Computed values

## aniline adsorbed on α-cristobalite SiO2(101) with 4.9 F per nm², coverage 0.61 per nm², intact
HSE06-D3//r2SCAN+rVV10 results
remark: not checked against measurements
electronic adsorption energy ΔE_ads, exothermic negative: -0.51 eV

## reaction Ru(dmbd)* + O* → Ru* + CH3C(CH2)C(CH2)(CH3)O* on Ru(10-11), dmbd: 2,3-dimethylbutadiene
rev-vdW-DF2 results
remark: this method puts whole depositions too far uphill
ΔrE for separately adsorbed species: 0.94 eV

## Cu adatom on freestanding h-BN monolayer with one missing hexagonal ring (six atoms)
r2SCAN+rVV10 results
remark: not checked against measurements; the atom falls into the opening, which then holds it; leaving the opening costs more
activation energy for penetration of the sheet from the site where it lands: 0.00 eV

## 1H-MoSe2 monolayer, free-standing, with one top-side Se point vacancy and one Sn atom
RPBE on r2SCAN+rVV10 geometries results
remark: the same calculation in r2SCAN+rVV10 missed its lab check
binding strength at the deepest site, measured from the isolated atom (positive if bound): 2.58 eV
ΔETS for atom permeation, referenced to the gas-phase atom: 3.05 eV
lowest-energy-site energy with respect to an adatom on the pristine monolayer: -1.99 eV
saddle-point energy for permeation through the sheet, relative to an adatom on the pristine sheet: 3.63 eV

## 4H-silicon carbide, arsenic-vacancy pair (As(Si)–Vac(Si)), 4H polytype, charge -1, spin 1, on the quasi-cubic site of Si and the quasi-cubic site of Si, about C1 symmetry, nucleus: As with 4 C at 1.82 to 1.95 Å, part of the defect, 4.88 Å from the atom with the most spin
PBEsol on HSE06 geometries results
arsenic-75 quadrupolar coupling constant CQ: -74.4 MHz
net spin within the atom's Voronoi cell: 0.003 electrons

## the gas-phase dissociative ionization e⁻ + CHFClI → CHFCl + I⁺ + 2 e⁻
r2SCAN-D4//ωB97X-D3(BJ) results
0 K thermochemical limit for the reaction: 12.32 eV

## CaCu5-type YCu5 [P6/mmm]
r2SCAN with spin–orbit coupling results
remark: not checked against measurements
total Fermi surface area, summed over both spins: 31.5 Å⁻²
average Fermi velocity: 7.15 ×10⁵ m/s
g(EF), electronic density of states per atom at the Fermi level: 0.426 states/(eV atom)

## LaF3(0001) facet, ligand transfer F* + TiCl4 → Cl* + TiFCl3, which hands Cl to a top La atom (originally bonded to 9 F), A = 1.33 nm² per surface cell
rev-vdW-DF2//r2SCAN+rVV10 results
remark: r2SCAN+rVV10 missed its lab check on barriers; a higher saddle may lie on the way; other bonds change too; the saddle may be that of another motion
E(TS) − E(adsorbed state): 0.42 eV
ETS − E_separated reactants: -0.57 eV
ETS − E_products(ads): 0.68 eV
overall barrier including desorption (largest rise from any state to a later one): 0.94 eV

## low-density amorphous InGaZnO4 (5.24 g/cm³), In atom (neighbours O at 2.06, 2.10, 2.13, 2.18 and 2.29 Å; H at 2.18 Å; nearest metal Zn at 3.16 Å; 2.18 Å from the defect) at interstitial H (charge 0; as H on metal; nearest metals Zn at 1.7 Å, In at 2.2 Å, Zn at 2.5 Å, Ga at 2.8 Å and In at 3.1 Å)
r2SCAN results
remark: a learned potential made the glass; the structure isn't a minimum in HSE06; this method's Ga and In couplings were 30 to 70% too small in two measured radicals; the isotropic part lacks core polarization; this form is never the stable one in HSE06
¹¹⁵In isotropic hyperfine coupling constant: -110 MHz
smallest-magnitude eigenvalue of the In-115 hyperfine matrix: -93.0 MHz
¹¹⁵In hyperfine interaction along the principal axis of second-strongest coupling: -116 MHz
largest-magnitude principal value of the ¹¹⁵In hyperfine tensor: -119 MHz

## germanium-I, nitrogen-hydrogen pair (N(Ge)–H(i)), at the measured lattice, charge 0, C3v symmetry, local vibrational mode: the 2nd highest of 4, a bend or wag of H across its bond to N, 2-fold degenerate
r2SCAN results
ω_harm: 1080 cm⁻¹
harmonic mode frequency ω (64-site supercell, Brillouin zone sampled at one point): 1071 cm⁻¹
harmonic frequency with the defect's H replaced by D: 778 cm⁻¹
harmonic frequency ω with nitrogen-15 substituted for the defect's nitrogen-14 atom: 1078 cm⁻¹

## slab of Mo(110) with preadsorbed O (0.50 ML, 2×1 pattern, threefold hollow positions) and 21.5 F atoms subsequently adsorbed per nm², A = 1.12 nm² per surface cell
r2SCAN+rVV10 results
remark: a rebuilt layer, which a real surface needn't reach; from a provisional projection
mean ICOHP of the intact back bonds to Mo, O before the modification (surface Mo bonded to 1 F of the added atoms): -2.37 eV
mean ICOHP of the intact back bonds to Mo, O after the modification (surface Mo bonded to 1 F of the added atoms): -2.29 eV

## ilmenite-type TbScO3, stress-free
r2SCAN+rVV10 results
remark: not checked against measurements; the ilmenite-type cell's phonons weren't tested
E − E_perovskite: 346.2 meV per formula unit

## cubic TaN (tantalum nitride) [Fm-3m, no. 225], Si randomly substituted for Ta, concentration 12% on the tantalum sublattice, 5.8 per 100 sites overall
LDA on PBEsol geometries results
remark: the perfect host distorts too; many defects may have changed form on relaxing
g(EF), electronic density of states per atom at the Fermi level: 0.28 states/(eV atom)

## bare Pt(111) surface, reaction HfCl4 → HfCl3* + Cl* at a full inhibitor layer of butanethiol (bound by BuSH → C4H9S* + ½ H2; 5.4 per nm²), less one molecule per cell,, slab cell with a surface area of 1.67 nm²
r2SCAN+rVV10 results
remark: not checked against measurements; the inhibitors move aside, over an unknown barrier
reaction energy to the adsorbed products, relative to the separated reactants: -0.89 eV

## the reaction NiO(EtCp)* → Ni(EtCp)* + O* on Ni(111)
rev-vdW-DF2 results
remark: this method missed its lab check
activation energy from the adsorbed reactant: 0.17 eV

## intermediate of the gas-phase oxidative addition Ru(acac)2(CO) + H2 → RuH2(acac)2(CO), singlet, with both the old and the new bonds; acac: acetylacetonate
r2SCAN-D4//ωB97X-D3(BJ) results
remark: not checked against measurements
H_rel (298 K, separated reactants as zero): -58.0 kJ mol⁻¹